First-principles data

* Ni (111) surface, no adsorbates, etch step CHF3(g) → CHF2 (on 1 Ni) + F (on 3 Ni) (CHF3 breaking its C-F bond), cell area 0.83 nm²: r²SCAN+rVV10 Bader charge on the reacting Ni atom in the transition state 0.14 e, Bader charge on the reacting C atom in the transition state 1.50 e, Bader charge on the reacting F atom in the transition state -0.68 e